DFT results

- tetragonal Au1 F4 Rb1 (I4/mcm): DFT (r2SCAN) density 5.23 g/cm³, energy above competing phases -100 meV/atom, cohesive energy 3.24 eV/atom; vs experimental value: density = 5.25 g/cm³ (KBrF4 type, powder, X-ray density)
- trigonal Mg3 Sb1 (P3̄m1), non-spin-polarized: DFT (r2SCAN) density 3.18 g/cm³, states at Fermi level 0.296 per eV per atom